First-principles data

Crystal  Symmetry  Case  Theory  Remark  Formation energy (EF = Eg/2) [eV]
3C-SiC  F-43m  Sc on Si's site, in the growth that favours it most  r2SCAN with HSE06 band edges  further charges may be stable  3.36